Computed values

With r²SCAN+rVV10, we obtain for a neutral Ge vacancy in GeSi2 [I41/amd] (30-atom cell, Ge-rich) (remark: doubtful: it includes the strain energy of another functional's geometry) a formation energy E_f of 4.02 eV. Calculations on a neutral Hg-on-Cd antisite in CdHg2ZnTe4 [P-42m, tetragonal] (pure-element reservoirs, 32-atom supercell) with PBEsol yield a formation energy E_f of 0.45 eV. With N12, we obtain for a neutral Ni-on-Au antisite in NiAu2Zn [P4/mmm] (32-atom cell, from the pure elements) (remark: doubtful: it includes the strain energy of another functional's geometry) a formation energy E_f of 0.20 eV. Calculations on a neutral As interstitial in Al4PAs3 [Pm] (32-atom cell, from the pure elements) with MS-PBEl (remark: doubtful: it includes the strain energy of another functional's geometry) yield a formation energy E_f of 3.17 eV. With optB88-vdW, we obtain for a neutral Ni vacancy in NiPS [Pca21, orthorhombic] (pure-element reservoirs, 24-atom supercell) (remark: doubtful: it includes the strain energy of another functional's geometry) a formation energy E_f of 2.18 eV. Calculations on a neutral Ga vacancy in GaAl3P2As2 [R3m, rhombohedral] (pure-element reservoirs, 32-atom supercell) with SOGGA (remark: doubtful) yield a formation energy E_f of 4.34 eV. Calculations on a neutral Pb vacancy (site 1 of 3) in Mg2Pb3S3Se2 [Cm, monoclinic] (pure-element reservoirs, 30-atom supercell) with optB86b-vdW (remark: doubtful: it includes the strain energy of another functional's geometry) yield a formation energy E_f of 2.33 eV. With r2SCAN, we obtain for a neutral V-on-Co antisite in VCo2Ga3 [P4/mmm] (24-atom cell, from the pure elements) (remark: doubtful) a formation energy E_f of 0.12 eV. Calculations on a neutral Pt-on-Mg antisite in Mg2Pt4AlSi3 [P-4m2] (40-atom cell, from the pure elements) with r2SCAN yield a formation energy E_f of 0.70 eV. Calculations on a neutral Na vacancy (site 1 of 2) in NaPd3Si2 [Imm2, orthorhombic] (pure-element reservoirs, 36-atom supercell) with HSE06 (remark: doubtful: it includes the strain energy of another functional's geometry) yield a formation energy E_f of 1.68 eV. Calculations on a neutral Sn-on-Pb antisite (site 1 of 2) in Pb3SnS4 [R-3m, rhombohedral] (pure-element reservoirs, 32-atom supercell) with SevenNet-l3i5 (machine-learned potential) yield a formation energy E_f of 0.25 eV. With r2SCAN, we obtain for a neutral native Zr interstitial in Zr5In3 [P63/mcm, hexagonal] (supercell of 32 atoms, under zirconium-rich conditions) a formation energy E_f of 1.43 eV. With WC, we obtain for a neutral Hf vacancy in HfTiN2 [P63/mmc] (32-atom cell, from the pure elements) (remark: doubtful: it includes the strain energy of another functional's geometry) a formation energy E_f of 4.50 eV. Calculations on a neutral Si vacancy in SrPd4Si [Pmma, orthorhombic] (pure-element reservoirs, 24-atom supercell) with AM05 (remark: doubtful: it includes the strain energy of another functional's geometry) yield a formation energy E_f of 3.11 eV. Calculations on a neutral Sc vacancy in ScHfZr6 [Amm2, orthorhombic] (pure-element reservoirs, 32-atom supercell) with HSE06 (remark: doubtful: it includes the strain energy of another functional's geometry) yield a formation energy E_f of 3.02 eV. Calculations on a neutral Mg-on-Sn antisite in MgGaSnN3 [Cc, monoclinic] (pure-element reservoirs, 36-atom supercell) with r2SCAN yield a formation energy E_f of 1.82 eV. Calculations on a neutral native O interstitial in PrBi2O4Br [P4/mmm, tetragonal] (pure-element reservoirs, 32-atom supercell) with PBEsol yield a formation energy E_f of 0.64 eV. Calculations on a neutral Mg vacancy (next to 10 Mg and 2 Nb) in Mg14NbCu [P-6m2] (48-atom cell, from the pure elements) with PET-OMat-S (machine-learned potential) yield a formation energy E_f of 1.40 eV. Calculations on a neutral Ca-on-Ba antisite in BaCaGa [P4/nmm, tetragonal] (pure-element reservoirs, 24-atom supercell) with r2SCAN yield a formation energy E_f of 0.26 eV. Calculations on a neutral As-on-Rh antisite (12-fold site) in SrRh6SiAs3 [P-6m2] (33-atom cell, from the pure elements) with SevenNet-l3i5 (machine-learned potential) yield a formation energy E_f of 1.49 eV. Calculations on a neutral Zr vacancy (next to 2 Ge and 4 Si) in Zr3GeSi [C2/m, monoclinic] (pure-element reservoirs, 30-atom supercell) with PBEsol yield a formation energy E_f of 4.16 eV. With HSE06, we obtain for a neutral Cs-on-Rb antisite in CsRbCd2P2 [P-3m1, trigonal] (pure-element reservoirs, 24-atom supercell) (remark: doubtful: it includes the strain energy of another functional's geometry) a formation energy E_f of 0.10 eV. Calculations on a neutral Ga vacancy (next to 2 N) in GaAlNP [Cm, monoclinic] (pure-element reservoirs, 36-atom supercell) with r²SCAN+rVV10 yield a formation energy E_f of 3.31 eV. Calculations on a neutral Fe vacancy in α-iron(II) sulfate (pure-element reservoirs, 36-atom supercell) with r²SCAN+rVV10 (remark: doubtful: it includes the strain energy of another functional's geometry) yield a formation energy E_f of 1.28 eV. Calculations on neutral O in an interstitial position in Tl2SeI4 [I4/mmm, tetragonal] (pure-element reservoirs, 28-atom supercell) with r²SCAN+rVV10 (remark: doubtful: it includes the strain energy of another functional's geometry) yield a formation energy E_f of -1.04 eV. With r²SCAN+rVV10, we obtain for a neutral Al-on-Mn antisite (site 2 of 2) in Mn4CuAl5 [P4/mmm, tetragonal] (pure-element reservoirs, 40-atom supercell) (remark: doubtful: it includes the strain energy of another functional's geometry) a formation energy E_f of 0.61 eV. With SevenNet-0 (machine-learned potential), we obtain for a neutral Na vacancy in CsNaC2 [Pbcm] (32-atom cell, from the pure elements) a formation energy E_f of 1.25 eV. With r2SCAN, we obtain for a neutral Fe-on-Rh antisite in Ca3RhFeO6 [R-3c, rhombohedral] (pure-element reservoirs, 44-atom supercell) a formation energy E_f of -1.18 eV. Calculations on a neutral Se vacancy (site 2 of 8) in TaNbW2Se8 [P3m1, trigonal] (pure-element reservoirs, 36-atom supercell) with HSE06 (remark: doubtful: it includes the strain energy of another functional's geometry) yield a formation energy E_f of 3.63 eV. Calculations on a neutral Se vacancy (site 6 of 6) in a sheet of SnPt3S2Se6 (pure-element reservoirs, 36-atom supercell) with HSE06 yield a formation energy E_f of 2.22 eV. Calculations on a neutral Zr-on-Ni antisite in ZrNiSi [Pnma, orthorhombic] (pure-element reservoirs, 24-atom supercell) with MS-B86bl (remark: doubtful: it includes the strain energy of another functional's geometry) yield a formation energy E_f of 2.67 eV. With PBEsol, we obtain for a neutral Ti vacancy (site 2 of 3) in NbTi3O8 [Pmm2, orthorhombic] (pure-element reservoirs, 24-atom supercell) (remark: doubtful: a missing or small moment may come from starting with too little spin, or none) a formation energy E_f of 11.11 eV.